Computed values

## otherwise hydrogen-terminated Si(110) surface, loss peak (mostly the Si-H stretch of SiH bonded to three Si) in the infrared difference spectrum (after less before, reacting groups only, field normal to the surface, 20 cm-1 line width) of the step SiH3* → SiH* + H2(g) (at two bonded surface atoms (Si-SiH3 and Si-H)), 1.3 nm² surface cell
r2SCAN+rVV10 results
remark: not checked against measurements; the product may have lower forms
lost infrared intensity, normalised to one cell and quoted for a single line of matching height: 8.3 km/mol

## AlN, Si_Al-O_N associate, charge +1, spin 1/2, about Cs symmetry, nucleus: Al with 4 N at 1.87 to 1.90 Å, 6.38 Å from the atom with the most spin, mean of 2 alike
DD-PBE0 on HSE06 geometries results
remark: this charge is never the stable one
aluminum-27 nuclear quadrupole coupling eQV_zz/h: 2.09 MHz
Voronoi spin population of the atom: 0.001 electrons

## single Zr adatom at a triangular-microfacet step edge (B step) on the (111) face of Pd
PBEsol results
remark: the same calculation in r2SCAN+rVV10 missed its lab check on metal adatoms; the adatom is metastable, as it's lower once it enters or rearranges the surface; the program warned about an electronic state
Ead at the lower side of the step edge (isolated-atom reference, negative = stable): -9.280 eV

## hexagonal SiC [P6₃mc, No. 186], C PKA, 4H polytype, PKA on one of the inequivalent sites, coordinated by 4 Si, 192-atom supercell at 0 K, recoil direction about 3° from [0001̄] and 3° from the direction to a bonded neighbor, impact parameter 0.1 Å with the Si atom 1.9 Å ahead
r2SCAN molecular dynamics results
remark: not checked against measurements; from the kinematics of one head-on collision with a free atom
lowest Xe ion impact energy that can deliver the threshold recoil for any residual damage: 303 eV
minimum electron kinetic energy to reach the recoil threshold for any residual lattice damage: 373 keV

## monoclinic HfO₂ [P2₁/c, No. 14], Tiᵢ defect, net charge 0 e
r²SCAN results
remark: the ground state's spin is unsure
mean Bader charge on 2 O atoms at 3.2 Å from the defect centre: -1.37 e
Bader charge on a single Hf atom at 3.2 Å from the defect centre: 2.62 e
Bader charge on a single O atom at 3.3 Å from the defect centre: -1.36 e
Bader charge on a single Hf atom at 3.4 Å from the defect centre: 2.63 e

## bare ZrN(100), ordered monolayer of the carboxylic acid C13H26O2 (R-COOH → RCOO* + ½ H2, R = dodecyl)
rev-vdW-DF2 results
remark: not checked against measurements; a small difference, which magnifies errors
reaction energy ΔEr per molecule inserted into the monolayer (from 3.18 to 3.82 molecules/nm², negative if downhill): -4.2 eV
reaction energy ΔEr per molecule inserted into the monolayer (from 3.82 to 4.77 molecules/nm², negative if downhill): -3.7 eV

## cubic ZrC [Fm3̄m, No. 225], vacancy-mediated migration of Bi, replacing zirconium, with a zirconium-site vacancy as its partner
RPBE on r2SCAN geometries results
remark: not checked against measurements
impurity–vacancy binding energy (positive if attractive): 3.24 eV

## reaction Ni(acac)* → Ni(CH3C(O)CHC(CH2)O)* + H* on Al-terminated Ni2Al3(10-11), acac: acetylacetonate
rev-vdW-DF2 results
remark: the barrier may be too low, as DFT didn't follow the whole path
breaking C-H bond distance at the TS: 1.54 Å
imaginary frequency of the transition state (magnitude, rigid slab): 861 1/cm
net charge on the adsorbate at the saddle point (Bader partitioning): -3.69 e
zero-point energy correction to the forward activation energy: -0.11 eV

## HfZrO4 [P-1], Re on Zr's site, an ordered alloy
DD-RSH-CAM results
nearest-neighbour Re–O distance, charge state 0: 1.96 Å
Re displacement from the ideal lattice site, charge state 0: 0.24 Å
nearest-neighbour Re–O distance, charge state -1: 2.01 Å
Re displacement from the ideal lattice site, charge state -1: 0.35 Å
nearest-neighbour Re–O distance, charge state -2: 2.00 Å
Re displacement from the ideal lattice site, charge state -2: 0.42 Å

## aqueous conversion of [Pt(CH3N5)(OH)4(H2O)] (octahedral, singlet, ligand bound by 1 ring N, protonated at ring N) to [Pt(CH2N5)(OH)3(H2O)2] (octahedral, singlet, ligand bound by 1 ring N), balanced by liquid water; ligand, in any protonation state: 5-aminotetrazolate
LC-ωPBE-D3(BJ)/SMD//B3LYP-D4 with no outer waters results
remark: not checked against measurements
Gibbs energy change under standard-state conditions at 25 °C: 10.9 kJ mol⁻¹

## hexagonal WC [P6̄m2, No. 187], Brᵢ defect, competing low-energy geometry, Br_C plus the kicked-out C in an off-lattice position, Br coordination: 6 W + 9 C, d(Br–nearest ideal C site) = 0.07 Å
r2SCAN+rVV10 on rescaled r2SCAN geometries results
remark: not checked against measurements; the small cell strains the interstitial, raising its energy
E − E_ref (no ZPE, ref. = most stable site in r2SCAN, with Br adjacent to 6 W + 9 C and host C moved off-lattice): 0.13 eV

## second transition state for cleavage of the Ge–O bond in the GeO₂ cluster model Ge(OH)₃-OGe(OH)₃ by OH⁻ in water, 6 further explicit waters, etchant at 1 mol/L, associative path; at this point: Ge-O breaks
B3LYP-D4/C-PCM results
length of the Ge–O bond to the leaving group: 2.601 Å
imag. freq. (abs. value): 79 1/cm

## pristine C54 TiSi₂(001), Cl atom (in Cl4Ta; bonded to Ta) of reacted TaCl5 (split into Cl4Ta (on Si and Ti) and Cl (on Ti)), adsorption density 0.64 nm⁻²
RPBE ΔSCF on r2SCAN+rVV10 geometries results
remark: not checked against measurements; the thin slab distorts; the surface is metastable, as it has a lower form; other products may be lower
ΔEB(Cl 2p3/2) + Φ(adsorbate-free surface), relative to the average over 5 Cl bonded to Ta in gaseous TaCl₅: -3.40 eV

## α-AlF3(01-12) at its sixfold site, reaction Al* + F* + SiH4(g) → AlH* + SiH3F(g) at a top Al atom (originally bonded to 6 F), 1.92 nm² cell
r2SCAN+rVV10 results
remark: not checked against measurements
ligand uptake energy (negative = exothermic): 0.82 eV

## amorphous indium zinc oxide with an atomic In:Zn ratio of 1:1, O atom (bonded to 4 In; 3.15 Å from the defect) at interstitial H (charge -1; as H on metal; nearest metals In at 1.9 Å, In at 2.0 Å, In at 2.6 Å, In at 3.2 Å and In at 3.5 Å)
r²SCAN results
remark: not checked against measurements; a learned potential made the glass; usually not the lowest form at this charge; without the cell's charged background, about 0.2 eV higher per unit of positive charge; with the core hole its sign may differ
initial-state O 1s core-level shift (CLS) from the mean O binding energy in the defect-free film: -0.23 eV
initial-state O 1s core-level shift (CLS) from the same atom's binding energy in the pristine structure: -0.05 eV

## polar orthorhombic (Pca21) HfO2 with Sc on 6.25% of the cation sites and Mo on 3.12% of the cation sites, stress-free, one quasi-random Hf29Sc2MoO64 cell, uniform polarization reversal with the polar and spacer layers swapping roles
r2SCAN+rVV10 results
remark: this method missed its lab check; another path to the same state is lower; real films switch at far lower fields
homogeneous-switching coercive field from the path's steepest slope, forward: 14.3 MV/cm
Ec,int from the path's maximum slope, backward direction: 14.7 MV/cm

## C₂H₂* dissociating into CHC* and H* on Ru/Si-terminated RuSi (CsCl type) (110) precovered with 9.3 SiCl per square nanometre, supercell area of 0.97 nm²
optB88-vdW//rev-vdW-DF2 results
remark: the same calculation in rev-vdW-DF2 missed its lab check on clean surfaces' barriers; the layer has a lower arrangement that the search missed; the surface itself rearranges; the layer rearranges into a lower form than its reference; the top lies below the separated reactants or products
difference in gas-referenced transition-state energy between the covered and clean surfaces (covered − clean): 0.55 eV

## saddle point for H diffusing into ferromagnetic Co(0001), 14.7 H nm⁻² adsorbed layer with 7 atoms per cell, most weakly bound atom, between its lowest-energy site at depth 0 to 2.15 Å and that at depth 2.15 to 4.3 Å, other atoms of the layer left on the surface
rev-vdW-DF2 results
frequency ν of the softer of the two H vibrations perpendicular to the diffusion path, host held fixed: 1506 1/cm
H vibrational frequency (higher of two transverse modes, frozen lattice): 1699 1/cm

## amorphous In-Ga-Zn oxide (In:Ga:Zn = 3:2:1), Ga atom (bonded to 5 O; 2.65 Å from the defect) at an O vacancy (charge 0; the missing O was bonded to 1 In, 2 Ga and 1 Zn; nearest metals In at 1.6 Å, Ga at 1.6 Å, Ga at 2.7 Å, Zn at 3.1 Å and Ga at 3.2 Å)
r²SCAN results
remark: not checked against measurements; a learned potential made the glass; the structure isn't a minimum in HSE06; with the core hole its sign may differ
initial-state Ga 1s core-level shift (CLS) from the mean Ga binding energy in the defect-free film: 0.34 eV
initial-state Ga 1s core-level shift (CLS) from the same atom's binding energy in the pristine structure: 0.23 eV

## clean (111) surface of copper, Si atom (in SiH; bonded to H, and to 4 Cu of the surface) of the adsorbed product of the step SiH2* → SiH* + H* (earlier: SiH4 dissociates at its bond to H, then the fragment gives H to the face), adsorption density 1.14 nm⁻²
PBEsol ΔSCF on r2SCAN+rVV10 geometries results
remark: its lab check passed, but had no case like this; the product may have lower forms
Si 2p3/2 binding energy (referenced to the Fermi level, calibrated to one measured line): 99.11 eV

## W(CH₃O)Cl₄ + CH₃OH → W(CH₃O)₂Cl₃ + HCl protolysis transition state in the gas phase, along the doublet reaction coordinate
ωB97X-D3(BJ) results
bond-forming H···Cl distance: 1.41 Å
Mayer bond index for the forming H-Cl bond: 0.71

## missing N atom near the interface of an Al₂SiO₅ film on GaN(0001), 6.2 Å into the GaN from interface 2, the N face, (000-1), of GaN against Al2SiO5, total charge +1, reaction: the N vacancy + H2 → 2 H on its cations
HSE06 + transition-state theory with a kT/h prefactor results
remark: one path at one site in one model; the H2 is bound to the site; not checked against measurements
log10(k_reverse [s⁻¹]) at 125 °C, incl. ZPE: -12.0
log10(k_reverse [s⁻¹]) at 400 °C, incl. ZPE: -1.6

## the gas-phase oxygen transfer Rh(CH2CHCH2)(CO)2 + N2O → RhO(CH2CHCH2)(CO)2 + N2
transition-state theory with Eckart tunneling on ωB97M-V//ωB97X-D3(BJ) results
remark: this method missed its lab check on rates; part of the path wasn't followed, so the barrier may be higher; a far lower saddle may exist
log10 of the high-pressure-limit rate constant (cm³ molecule⁻¹ s⁻¹) at 100 °C: -38.8
log10 of the high-pressure-limit rate constant (cm³ molecule⁻¹ s⁻¹) at 200 °C: -33.3
log10 of the high-pressure-limit rate constant (cm³ molecule⁻¹ s⁻¹) at 300 °C: -29.7
log10 of the high-pressure-limit rate constant (cm³ molecule⁻¹ s⁻¹) at 400 °C: -27.1

## low-cristobalite SiO₂ (101) facet terminated by single silanols at 4.9/nm², C atom (in C10H16, which has no bond to the surface; bonded to 3 H and C; one of 5 alike) of reacted Sr(C5Me5)2 (split into C10H15Sr (on O) and C10H16 (with H from the slab, with no bond to the surface)), adsorption density 0.61 nm⁻²
HSE06 ΔSCF on r2SCAN+rVV10 geometries results
remark: its lab check passed, but had no case like this; other products may be lower
BE(C 1s) relative to E_vac of the surface prior to adsorption (single-line experimental calibration): 290.29 eV

## triclinic Ge₄SeS₃ [P1̄, No. 2], Ti_Ge defect, ordered-alloy cell, site 2i, S coordination number 3, mean interatomic distance to these S atoms 2.44 Å
r2SCAN+rVV10 results
titanium Bader net charge at a total defect charge of +2: 1.79 e
titanium Bader net charge at a total defect charge of +1: 1.63 e
titanium Bader net charge at a total defect charge of 0: 1.45 e
titanium Bader net charge at a total defect charge of -2: 1.38 e

## SiHF₂-SiH₃ + H₂O₂ + F⁻ in water, oxidation at the Si-Si bond (cluster model of silicon), 3 additional explicit water molecules, 1 M preassociated etchant, stepwise oxidation
ωB97M-V/SMD//B3LYP-D4 results
remark: this method missed its lab check; no saddle was found, so a constrained structure stands in for it
electronic energy of the first transition state (Si-O bond formation) relative to the separated reactants: -30.1 kJ mol⁻¹

## substitutional Pt on the W site in amorphous W₆₄B₂₀N₁₆, mean of the per-site values
PBEsol on r2SCAN geometries results
remark: not checked against measurements; a learned potential made the glass; sites were chosen for an easy hop of the host's atom
dopant–vacancy pair binding energy, adjacent W vacancy, positive if attractive: 0.32 eV
migration energy for exchange with a neighbouring W vacancy: 0.42 eV
activation energy of the vacancy hop relative to that of W itself (difference in barriers minus vacancy binding): -0.64 eV

## amorphous Ga-Zn oxide (Ga:Zn = 1:1), Ga atom (neighbours O at 1.82, 1.93 and 1.94 Å; H at 1.54 Å; nearest metal Zn at 3.09 Å; 1.54 Å from the defect) at an O vacancy holding one H (charge +1; as H on metal; the missing O was bonded to 2 Ga and 1 Zn; nearest metals Ga at 1.8 Å, Ga at 2.7 Å, Zn at 3.0 Å, Zn at 3.5 Å and Ga at 3.6 Å)
HSE06 on r2SCAN geometries results
remark: such values missed their lab check; a learned potential made the glass
⁷¹Ga quadrupolar coupling constant C_Q: -31.4 MHz
ηQ: 0.30

## reaction H₂* → 2 H* on Al-precovered (17.1 nm⁻²), Al-terminated Al₃Ti(110), supercell area of 1.4 nm²
optB88-vdW//rev-vdW-DF2 results
remark: the same calculation in rev-vdW-DF2 missed its lab check on clean surfaces' barriers; DFT didn't follow the whole path
activation energy from the adsorbed reactant: 1.01 eV
Ea of the reverse step, with the products adsorbed apart as the reference: 0.85 eV
saddle-point energy with respect to the gaseous reactant: 0.95 eV

## clean (0001) surface of ruthenium, C atom (bonded to H and 2 C, and to Ru of the surface; one of 3 alike) of intact adsorbed ZrCp(NMe2)3, adsorption density 0.99 nm⁻²
PBEsol ΔSCF on r2SCAN+rVV10 geometries results
remark: its lab check passed, but had no case like this; partly dissociated, with a bond stretched by over 18%
C 1s binding energy (referenced to the Fermi level, calibrated to one measured line): 284.32 eV

## clean (111) surface of rhodium, band of the up-and-down vibration of H bonded to three Rh (one mode per cell) at the reacting site before the step NMe2* + H* → HNMe2 (earlier: HNMe2 dissociates at a bond to H), 1.0 nm² surface cell
rev-vdW-DF2 results
remark: such values missed their lab check in r2SCAN+rVV10
wave number (harmonic): 1114 1/cm

## SiGe (F-43m) with Cd replacing 1.56% of the Si atoms (3.7×10²⁰ cm⁻³), neutral dopants arranged periodically in an ordered alloy, fixed undoped r2SCAN cell, without spin-orbit interaction
r²SCAN results
remark: not checked against measurements; its carriers are neither clearly free nor bound; the valence band edge is ill-defined
calculated VBM-referenced mean energy of the in-gap impurity band (IB): 0.13 eV
calculated E_bottom(in-gap impurity band) − EV: 0.04 eV
calculated upper limit of the impurity-induced band of gap states above the valence band maximum (VBM): 0.28 eV
fractional occupation of the impurity band in the band gap: 32 %
in-gap IB weight on Cd: 11 %
total projected weight of the in-gap impurity states on Cd's neighbors: 27 %